Calculated properties

Ba₂Ag₃HgGa₆ [#187] was studied in PET-MAD-S 1.6 (machine-learned potential), where its isotropic shear modulus μ (Hill approximation) equals 21.28 GPa, its VRH-averaged elastic modulus E equals 56.51 GPa, its maximum zone-centre phonon frequency ω_max of the modelled cell equals 179.1 cm⁻¹, its ΔH_mix relative to BaAg₂Ga₃ (P6/mmm) and BaHg₂Ga₃ (P6/mmm) equals 0.556 meV atom⁻¹, its Poisson's ratio from the Hill-averaged bulk and shear moduli equals 0.328 and its longitudinal sound velocity v_l (polycrystalline) equals 3.311 km s⁻¹.
Within r2SCAN+rVV10, a two-dimensional crystal of VSn₂Se₆ [#162] (2 layers) (remark: doubtful: the cells may differ in a second way, such as a distortion that only some of them made, so their differences needn't come from the stated change) is found to have a N(E) within ~0.2 eV of E_F of 0.249 states/eV per atom.
Neutral interstitial Li in ordered Mg₀.₂Cd₀.₄Zn₀.₄O [#119] (50-atom cell, from the pure elements) was studied in r2SCAN+D3(BJ), where its defect formation enthalpy ΔH_f equals -1.35 eV.
Sc4GeS3 [I4/mmm] was studied in SevenNet-0 (machine-learned potential), where its lowest q = 0 optical phonon frequency ν_opt (minus sign if imaginary) equals 76.95 cm⁻¹.
Within MS-B86bl, Ir₃Ni(112̄0) surface [#187] (8.1 Å film) (remark: doubtful: it includes the strain energy of another functional's geometry) is found to have an E_surf of 2.96 J/m2.
ZrCuSn [#186] was studied in DFT (PBEsol), where its bulk elastic modulus equals 119 GPa.
Within optB88-vdW, SrPd₂ZnGa [#119] is found to have a N(E) within ~0.4 eV of E_F of 0.438 states/eV per atom.
Within DFT (r2SCAN), the (100) surface of ScZn2Ga2 [I4/mmm] (7.8 Å film) (remark: doubtful) is found to have a N(E) within ~0.2 eV of E_F of 0.583 states/eV per atom.
Within hybrid DFT (HSE06), the (100) surface of BeAg2SnSe4 [I-4] (5.9 Å film) is found to have a calculated energy gap of 0.38 eV.
Within r2SCAN+rVV10, a two-dimensional crystal of Ge₃As₂P [#12] (1 layer) (remark: doubtful: it includes the strain energy of another functional's geometry) is found to have an E_f of 0.03 eV per atom.
Within HSE12, CoSnF₆(101̄0) surface [#148] (6.0 Å film) (remark: doubtful: it includes the strain energy of another functional's geometry) is found to have an E_surf of 0.57 J/m2.
Within hybrid DFT (HSE06), the (100) surface of LaBiO3 [Pnma] (9.7 Å film) is found to have a calculated energy gap of 3.29 eV.